Q: What does r²SCAN+rVV10 give for a substrate-free film of 4 cation layers cut parallel to (0001) from a wurtzite-type AlN crystal (P63mc) (2×2 cell, with 1 × (N³⁻ added on the positive face and N³⁻ taken off on the negative face) per 33 Å² cell) (remark: not checked against measurements)?
A: The surface stress along the cell's 6.20 Å edge (positive if tensile) is -0.70 N/m, the surface stress perpendicular to the cell's 6.20 Å edge (positive if tensile) is -0.69 N/m and the magnitude of the shear surface stress along the cell's 6.20 Å edge is 0.01 N/m.